According to r2SCAN+rVV10, a surface Al atom (bonded to 3 O, and to N of the adsorbate; 0.2 Å above the adsorbate-free surface's top heavy atom) beside intact adsorbed N2 on clean α-Al₂O₃(0001) (coverage 0.73 per nm²) has a bond length Al-O of 1.70 Å and a bond length Al-N (to the adsorbate) of 2.12 Å.